DFT results

ScCl<sub>3</sub> (scandium trichloride) in R-3, atomically thin sheet, 2-layer-thick film; PBE+D3(BJ) (remark: doubtful); hole effective mass (harmonic mean over directions): 1.115 m0
CsKS<sub>3</sub> in Cmc2<sub>1</sub>; SevenNet-l3i5 (machine-learned potential); volume: 32.5 A^3/atom
FeSe<sub>2</sub> (iron diselenide) in Pa-3, (001) slab, film 5.7 angstroms in thickness; PBEsol (remark: doubtful); valence band maximum below the vacuum level: 4.79 eV
tetragonal strontium hafnium oxide (100) surface in I4/mcm, film 5.8 angstroms in thickness; SCAN; conduction band minimum below the vacuum level: 1.51 eV